formula	space group	theory	net magnetization [μB/atom]
CrRh₂Se₄	C2/m	DFT (r2SCAN)	0.00